DFT results

CrSr2O2Cl2 [I4/mmm]; r²SCAN (remark: not the ground state; without LO-TO splitting); highest-frequency Γ mode without LO–TO splitting 536 cm-1
ZnAl2GeN4 [I-42m]; PBEsol; volume 10.9 Å³ per atom
Au2Mg2Ca [I4/mmm]; rMS-RPBEl; E_form -0.64 eV/atom
Mo3WN4 [P-3m1]; HSE12s; volume 9.7 Å³ per atom
Mo2NbZrN4 [Pmm2]; r²SCAN; crystal density 8.464 g/cm³; avg. NN distance r_NN 2.176 Å; length of lattice vector a 2.966 Å; b-axis lattice constant 5.610 Å; c-axis length 5.096 Å; average Mo-site bond length (6 nearest neighbors) 2.180 Å
delta′-niobium mononitride [P6_3/mmc], uniaxially strained by +0.75% along [1-100]; CHGNet 0.3.0 (machine-learned potential) (remark: without LO-TO splitting); highest-frequency Γ mode without LO–TO splitting 421 cm-1
AuIn3Sb2Te2 [P-4m2]; PBEsol; single-crystal elastic constant C44 23.11 GPa; Poisson's ratio (Voigt–Reuss–Hill average) 0.333; longitudinal sound velocity v_l (polycrystalline) 3.278 km/s; polycrystalline shear wave velocity 1.639 km/s; Debye temperature Θ_D from the average sound velocity 169.4 K
LaCsTe2O8 [P-3m1]; BEEF-vdW; incompressibility 17 GPa
Cs2AuAlH6 [Cm]; PBEsol; incompressibility 10 GPa
GaNb2P [R-3m]; r²SCAN; minimum optical phonon frequency ω_min at the Γ point (imaginary modes negative) 157.9 cm-1
Al2Se5 [I4/m], biaxial ε_∥ = -1%, (001) plane; PBEsol+D3(BJ)-ATM (remark: doubtful: the k-points may have missed a band edge, or a crossing of bands); theoretical energy gap 1.68 eV
Sc4AsP2Bi [P2/m]; SCAN+rVV10; volume 20.8 Å³ per atom